Calculated properties

hydroxylated α-cristobalite SiO2(101) (single silanols, 4.9 OH/nm²), reaction Al-O-H* + TiCl4 → Al-O-TiCl3* + HCl (next cycle's ligand exchange; following O-H* + AlMe3 → O-AlMe2* + CH4 and then O-AlMe2* + H2O → O-AlMe(OH)* + CH4 and then O-AlMe(OH)* + H2O → O-Al(OH)2* + CH4; the grafted Al is bonded to one O and one OH of the surface), lateral cell size 1.63 nm²
functional: r2SCAN+rVV10
remark: the starting surface has a lower form
E_HOMO − E_vac of the slab after the reaction step with any gaseous product removed: -8.14 eV
E_LUMO − E_vac of the slab after reaction, with any gaseous byproduct removed: -4.23 eV
post-step minus pre-step surface dipole moment per cell (outward positive, any released gas excluded): -0.23 e Å

otherwise H-passivated Si(001)-(2 × 1) surface, reaction GeCl3* + H* → GeCl2* + HCl(g) (elimination from an adsorbed fragment; the group's Cl leaves with the other site's H) at neighbouring atoms of two dimers in one row (Ge-GeCl3 and Ge-H), lateral cell size 2.36 nm²
functional: r2SCAN+rVV10
remark: its k-points omit Γ, so the gap may be too wide; the path's product lies well above the lowest
E_HOMO − E_vac of the slab after the reaction step with any gaseous product removed: -5.43 eV
E_LUMO − E_vac of the slab after reaction, with any gaseous byproduct removed: -4.81 eV

Ge(100)-(2×1), with one H on each dimer atom, etch step (*Ge)2(*GeH)GeCl + H2O(g) → (*Ge)2GeCl(OH) + *GeH2 (H2O breaking the Ge-Ge dimer bond), 1.28 nm² cell
functional: r2SCAN+rVV10
remark: its k-points omit Γ, so the gap may be too wide
highest occupied level of the slab relative to the vacuum level before reaction: -5.23 eV
pre-reaction lowest unoccupied energy level of the slab with respect to vacuum: -3.83 eV